- MnFeIr2O6 (C2/m): PBE+U cell volume per atom 12.1 Å3/atom